PET-MAD-S 1.6 (machine-learned potential) predicts that TiMoN2 [#164] has a cell volume per atom of 9.9 Å³ per atom.
DFT-r2SCAN predicts that ordered Hf0.25Ti0.75 [#44] has a cell volume per atom of 18.6 Å³ per atom.